Computed values

Formula  Symmetry  Method  Remark  Energy of formation [eV/atom]
Ir-Rh-Co compound IrRh6Co7  P3m1, #156  r2SCAN  doubtful: it includes the strain energy of another functional's geometry  0.05
Ga5In3As7Sb  Pm, #6  SCAN+rVV10  doubtful: it includes the strain energy of another functional's geometry  -0.26